compound; system; functional; valence-band maximum (VBM) of the upper half-slab on the absolute vacuum scale [eV]; conduction band minimum of the slab's upper half relative to vacuum [eV]
GaN(10-10), with one F on each top Ga and one H on each top N, after adsorbing 2.0 HF per nm²; 0.99 nm² cell; HSE06//r2SCAN+rVV10; -8.82; -4.97